First-principles data

C6H18B3Cl6N3Si3 in R3c, #161 / r2SCAN+rVV10 / mean Bader basin volume (N) 18.7 Å³ / mean Bader basin volume (H) 6.4 Å³ / mean Bader basin volume (Si) 4.6 Å³ / mean Bader basin volume (B) 2.4 Å³ / mean Bader basin volume (C) 14.7 Å³ / mean Bader basin volume (Cl) 33.4 Å³
Pd3AgAu4 in I4/mmm, #139 / r2SCAN meta-GGA / interband ε2 (0.5 eV) 108 / interband ε2 (0.75 eV) 35 / interband ε2 (1 eV) 28 / interband ε2 (1.25 eV) 23 / interband ε2 (1.5 eV) 21 / interband ε2 (2 eV) 15